Y7AuS5 [Cmcm, No. 63] was studied in r2SCAN, where its volume equals 22.7 Å³/atom.
Zn3GaAl [C2/m, No. 12] was studied in r2SCAN, where its colour CIELAB (L*) equals 93, its colour CIELAB (a*) equals 0.00, its colour CIELAB (b*) equals -1 and its colour CIELAB (C*) equals 1.
Within r2SCAN, MgRu2Ga2 [P4/mbm, No. 127] is found to have a states at the Fermi level of 0.36 per eV per atom.
Within r2SCAN, Mg2Ga2Al3 [Cmmm, No. 65] is found to have a unscreened plasma energy of free electrons of 8.73 eV, a least unscreened plasma energy over polarisations of 8.28 eV, a lowest plasmon of 14.15 eV, a plasmonic quality −ε1/ε2 at 633 nm of 1.5, a sunlight absorbed by an opaque piece of 14 % and a daylight through a 10 nm film of 11 %.
Within r2SCAN, Zr4CoGa3 [Pmm2, No. 25] is found to have an energy of formation of -0.56 eV/atom.
Within r2SCAN+rVV10, Na2LaBiSe4 [P2/m, No. 10] is found to have an energy above hull of 4 meV/atom, a cohesive energy of 3.91 eV/atom, a density of 5.41 g/cm³ and a formation energy with spin-orbit coupling of -1.393 eV/atom.
Within r2SCAN, Y2RuAu [P4/mmm, No. 123] is found to have a states at the Fermi level of 0.51 per eV per atom.
CaRuPtGe2 [I-4m2] was studied in r2SCAN, where its nearest neighbours (Pt–Ge) equals 2.46 Å, its nearest neighbours (Ru–Ge) equals 2.46 Å and its nearest neighbours (Ca–Ge) equals 3.22 Å.
SrMgSn2 [P4/mmm, No. 123] was studied in r2SCAN, where its quadrupole coupling size (Mg) equals 0.414 MHz, its highest NQR line (Mg) equals 0.124 MHz, its field gradient Vzz (Sn) equals -17.8 ×10²¹ V/m² and its field gradient's asymmetry (Sn) equals 0.78.
Within r2SCAN, Y4Ru3Cu [P4/mmm, No. 123] is found to have an absorption of a small sphere in water (400 to 700 nm) of 20 μm²/μm³ and an absorption of a small sphere in water (700 to 1350 nm) of 6.2 μm²/μm³.
Within r2SCAN, Pm(CN2)Cl [P21/m] is found to have a distance to the next valence band of 0.00 eV.
BaIn2Ga [Amm2, No. 38] was studied in r2SCAN, where its width of hyperbolic range equals 0.00 eV and its mean interband ε2 from 800 to 2500 nm equals 42.